* intermetallic Fe$_2$CoNi$_4$W (space group P4/mmm), superlattice with 1/1 periodicity: PBEsol volume 11.1 A^3/atom